First-principles data

crystal	symmetry	system	functional	remark	result
BaMnGe	P4/nmm, no. 129	(100) plane strained biaxially by -2%	r²SCAN	doubtful: this method may have relaxed the cell to another structure than the given one; without LO-TO splitting	highest zone-center phonon frequency 215 cm-1
GaAlIn2PAs3	Pmm2, no. 25	-	HSE06	-	calculated band gap 1.24 eV
AuMgCuZn	F-43m, no. 216	-	WC	-	formation energy -0.23 eV/atom
Rb2KNaAu4Se2S2	Imm2	-	PBE0	-	volume 31.2 Å³/atom
Ru2RhAl3	Cmmm, no. 65	-	PBEsol	-	volume 13.1 Å³/atom
α-NSe	-	under an applied pressure of 0.5 GPa	rVV10	-	lowest optical phonon at the zone centre (negative if imaginary) 38.05 cm⁻¹
ScNiMg	P-62m, no. 189	-	HSE06	doubtful: it includes the strain energy of another functional's geometry	formation energy -0.27 eV/atom
Ba2AgSb	R3m, no. 160	-	LDA	-	formation energy -0.55 eV/atom
Al2NP	Pmm2, no. 25	-	MACE-MPA-0 (machine-learned potential)	-	bulk modulus 116 GPa
Sr2ZrPdO6	Fm-3m, no. 225	-	r2SCAN+D3(BJ)	doubtful	mean electron effective mass 0.39 m_e
Hf4InGaN2	P-6m2, no. 187	-	LDA	-	formation energy -1.35 eV/atom
Mg3Sc4Ta	P4/mmm, no. 123	-	r²SCAN	-	density 3.991 g/cm³; mean distance to the nearest neighbour 3.109 Å; lattice constant a 3.158 Å; lattice constant c 18.09 Å; mean distance from the Ta site to its 12 nearest neighbours 3.071 Å